DFT results

With r²SCAN+rVV10 with HSE06 band edges, we obtain for Mg(Al) in AlYBa2Se5 (P-1, no. 2) (at the allowed chemical potentials that minimize its formation energy) (remark: further charges may be stable) a formation energy at the VBM for charge state +1 of 1.29 eV, a formation energy at the VBM for charge state 0 of 0.91 eV and a formation energy at the VBM for charge state -1 of 1.59 eV.
With r²SCAN+rVV10, we obtain for the (010) surface plane of AgLaSrTe3 (Cmcm, no. 63) (top layer Sr, then 2 Te) a γ_surf of 0.5 J m-2.
Calculations on the (21-30) surface plane of wurtzite CuH (top layer CuH, then CuH, from the bulk band edges) with HSE06 yield a valence band maximum below the vacuum level of 5.0 eV.
Calculations on the (103) surface plane of Rh2NpGe2 (I4/mmm, no. 139) (top layer Rh, then Ge) with r2SCAN yield a γ_surf of 1.2 J m-2.
With r2SCAN, we obtain for neutral V(Ga) in GaCa6N5 (P6_3/mcm, no. 193) (Ga-rich) a defect formation energy without geometry optimisation of 5.95 eV and a ΔM_tot of 1 Bohr magnetons.
With r2SCAN, we obtain for the (10-10) surface plane of CuTmSi (P6_3/mmc, no. 194) (top layer half a layer of Tm, then CuSi) a γ_surf of 2.1 J m-2.
Calculations on the (015) surface plane of ordered Cd0.5Zn0.5Se (Pnma, no. 62) (top layer Zn, then Se) with r²SCAN+rVV10 yield a mean tensile surface stress (τ_11 + τ_22)/2 of 0.6 N/m.
With HSE06, we obtain for B(C)-Mg(C) in cubic diamond (C) (remark: shallow levels aren't counted) a highest stable charge state q_max of 1 e and a lowest stable charge state of -2 e.
Calculations on V(Mg) in AlInMgTe4 (I-4, no. 82) with DD-RSH-CAM (remark: further charges may be stable) yield a (3+/2+) level relative to the valence band maximum of 0.06 eV, a (3+/2+) level's depth below the conduction band minimum of 2.45 eV, a (2+/+) level relative to the valence band maximum of 0.17 eV, a (2+/+) level's depth below the conduction band minimum of 2.35 eV, a (+/0) level relative to the valence band maximum of 0.46 eV and a donor ionization energy (+/0) of 2.06 eV.
With r²SCAN with HSE06 band edges, we obtain for Bi(Y) in BiYO4 (P2/c, no. 13) (at the chemical potentials of the host's decomposition phases) a formation energy at the VBM for charge state +2 of -2.45 eV and a formation energy at the VBM for charge state 0 of 0.34 eV.
With HSE06, we obtain for a configurationally random alloy of CuGa0.125B0.875S2 (I-42d, no. 122) a calculated band gap E_g of 2.8 eV.
Calculations on As vacancy in MgSiAsP (Cc) with r²SCAN with HSE06 band edges yield a (3+/2+) level relative to the valence band maximum of 0.16 eV, a (3+/2+) level's depth below the conduction band minimum of 1.70 eV, a (2+/+) level relative to the valence band maximum of 0.23 eV, a (2+/+) level's depth below the conduction band minimum of 1.63 eV, a (+/0) level relative to the valence band maximum of 0.87 eV and a donor ionization energy (+/0) of 1.00 eV.